{"formula": "MoPt2-type Pt₂V", "case": "under biaxial strain of -2.25% in the (010) plane, other dimensions fixed", "xc": "r2SCAN+SOC", "D(E) averaged from about 0.2 eV below to about 0.2 eV above EF [states/eV per atom]": 0.617, "average band velocity magnitude at EF [10⁵ m/s]": 5.003, "E_strain [meV/atom]": 28.50, "mean in-plane stress (negative in compression) [GPa]": -15.00}
{"formula": "MoTiS₂Te₂", "sg": "P3m1", "case": "applied [112̄0]–[0001] shear of +1.5%", "xc": "rVV10", "D(E) averaged from about 0.2 eV below to about 0.2 eV above EF [states/eV per atom]": 0.404, "E_strain [meV/atom]": 0.124, "stress in shear [GPa]": 0.108}
{"formula": "WYMgCaO₆", "sg": "Cm", "xc": "TM", "D(E) averaged from about 0.2 eV below to about 0.2 eV above EF [states/eV per atom]": 0.502}
{"formula": "La2Ni2GaAs", "sg": "P-6m2", "xc": "HSE06", "D(E) averaged from about 0.2 eV below to about 0.2 eV above EF [states/eV per atom]": 0.534}
{"formula": "Zr2Ni2Sn", "sg": "Cmmm", "xc": "r2SCAN", "D(E) averaged from about 0.2 eV below to about 0.2 eV above EF [states/eV per atom]": 0.578}
{"formula": "AlBAsSb", "sg": "R3m", "case": "external pressure of 2 GPa", "xc": "HSE06", "D(E) averaged from about 0.2 eV below to about 0.2 eV above EF [states/eV per atom]": 0.229, "average band velocity magnitude at EF [10⁵ m/s]": 11.83}
{"formula": "Pt2Mo-type Ni₂V", "sg": "Immm", "case": "+3% axial strain in the [001] direction", "xc": "PBEsol", "D(E) averaged from about 0.2 eV below to about 0.2 eV above EF [states/eV per atom]": 0.849, "average band velocity magnitude at EF [10⁵ m/s]": 3.398, "E_strain [meV/atom]": 8.067, "σ (uniaxial, tension positive) [GPa]": 7.597}
{"formula": "Ag₃CdPt₆", "sg": "Pm", "case": "under biaxial strain of +0.75% in the (010) plane", "xc": "HSE12s", "D(E) averaged from about 0.2 eV below to about 0.2 eV above EF [states/eV per atom]": 0.415, "E_strain [meV/atom]": 1.705, "mean in-plane stress (negative in compression) [GPa]": 2.408}
{"formula": "Si2Al", "sg": "P4/mmm", "case": "on the lattice of Ga2Al", "xc": "rev-vdW-DF2", "D(E) averaged from about 0.2 eV below to about 0.2 eV above EF [states/eV per atom]": 0.525}
{"formula": "LaY₂Mg₃", "sg": "P4/mmm", "xc": "HSE06", "D(E) averaged from about 0.2 eV below to about 0.2 eV above EF [states/eV per atom]": 1.035, "arithmetic mean of the Voigt and Reuss shear moduli [GPa]": 19.29, "Hill-averaged Young's modulus [GPa]": 49.62, "C11 [GPa]": 47.56, "C12 [GPa]": 33.02, "C13 [GPa]": 34.28}
{"formula": "W₂TaS₂Se₄", "sg": "P3m1", "xc": "optB88-vdW", "D(E) averaged from about 0.2 eV below to about 0.2 eV above EF [states/eV per atom]": 0.477}
{"formula": "TiMo₂S₃Se₃", "sg": "P3m1", "xc": "LDA", "D(E) averaged from about 0.2 eV below to about 0.2 eV above EF [states/eV per atom]": 0.444}
{"formula": "Bi₂CeCu₃", "sg": "P3̄m1", "xc": "HSE06", "D(E) averaged from about 0.2 eV below to about 0.2 eV above EF [states/eV per atom]": 0.643, "degree of spin polarisation around EF [%]": 87.85, "maximum atom-resolved spin moment [μ_B]": 1.138}
{"formula": "TiWTaC₃", "sg": "R3", "xc": "LDA", "D(E) averaged from about 0.2 eV below to about 0.2 eV above EF [states/eV per atom]": 0.898}
{"formula": "AlGa₂Ir₃", "sg": "P4/mmm", "xc": "r2SCAN-L", "D(E) averaged from about 0.2 eV below to about 0.2 eV above EF [states/eV per atom]": 0.406}
{"formula": "Pt2Au", "sg": "Fd-3m", "xc": "PBEsol+SOC", "remark": "doubtful", "D(E) averaged from about 0.2 eV below to about 0.2 eV above EF [states/eV per atom]": 0.566}
{"formula": "ordered MgHf₀.₅Zr₀.₅Au₂", "sg": "P4/mmm", "xc": "LDA", "D(E) averaged from about 0.2 eV below to about 0.2 eV above EF [states/eV per atom]": 0.477}
{"formula": "Ru₂Mo₂CN", "sg": "Imm2", "xc": "HSE06", "D(E) averaged from about 0.2 eV below to about 0.2 eV above EF [states/eV per atom]": 0.505}
{"formula": "AgAl4Si", "sg": "R-3m", "xc": "HSE03", "remark": "doubtful: the k-mesh, or the interpolation on it, may be too coarse", "D(E) averaged from about 0.2 eV below to about 0.2 eV above EF [states/eV per atom]": 0.290}
{"formula": "Ag₃Te₂", "sg": "P4mm", "xc": "MS1", "D(E) averaged from about 0.2 eV below to about 0.2 eV above EF [states/eV per atom]": 0.448}
{"formula": "PdCuY₂", "sg": "Fm3̄m", "xc": "WC", "D(E) averaged from about 0.2 eV below to about 0.2 eV above EF [states/eV per atom]": 0.701, "average band velocity magnitude at EF [10⁵ m/s]": 5.185}
{"formula": "Ta2WNi", "sg": "P4/mmm", "xc": "LDA", "D(E) averaged from about 0.2 eV below to about 0.2 eV above EF [states/eV per atom]": 0.959, "average band velocity magnitude at EF [10⁵ m/s]": 3.214}
{"formula": "Cu₂MgCa₃", "sg": "P4/mmm", "case": "under biaxial strain of -0.5% in the (100) plane", "xc": "BEEF-vdW", "D(E) averaged from about 0.2 eV below to about 0.2 eV above EF [states/eV per atom]": 0.862, "E_strain [meV/atom]": 0.195, "mean in-plane stress (negative in compression) [GPa]": -0.236}
{"formula": "Al₂CuPt₃", "sg": "P3m1", "xc": "WC", "D(E) averaged from about 0.2 eV below to about 0.2 eV above EF [states/eV per atom]": 0.481}